Within HSE06, Ca3MnI8 (calcium manganese iodide) (space group R-3m, no. 166) is found to have a calculated Eg (direct) of 3.91 eV and a calculated fundamental gap including spin–orbit effects of 3.75 eV. K3HBrCl (space group P21/m, no. 11) was studied in HSE06, where its calculated band gap Eg equals 4.75 eV. Hf4Al3 intermetallic (space group P6/mmm, no. 191) was studied in r2SCAN, where its hyperbolic bandwidth equals 0.00 eV and its avg. Im ε_inter for λ from 800 to 2500 nm equals 44. Within r2SCAN shifted to the HSE06 gap, Ag8TiS6 (silver titanium sulfide) (space group Pmn21, no. 31) is found to have an index of refraction along a at a wavelength of 589 nm of 3.46, a refractive index along the b axis at 589 nm of 3.37 and a refractive index nc at 589 nm of 3.60. Within r2SCAN, Pr3Ni6Ga2 intermetallic (space group Im-3m, no. 229) is found to have a NN Ni–Ga separation of 2.50 Å and a NN Pr–Ni separation of 2.84 Å. Ba2Cu2SeSF2 (space group P4mm, no. 99) was studied in r2SCAN, where its band-gap shift per unit pressure equals -4.6 meV/GPa, its calculated ∂Eg/∂(ln V) equals 0.29 eV, its calculated dE_g^dir/d ln V equals 0.29 eV and its bulk modulus B equals 63.1 GPa. Within r2SCAN+rVV10, TlHfPS5 (space group P-1, no. 2) is found to have a volume of 24.9 A^3/atom. Within r2SCAN, YHf3Ru4 intermetallic (space group R-3m, no. 166) is found to have a modulus of rigidity of 90.8 GPa, a modulus of elasticity in tension of 234 GPa, a Poisson's ratio of 0.29, a crystal density of 12.2 g/cm3, a bulk modulus B of 182 GPa and a universal elastic anisotropy index of 0.42.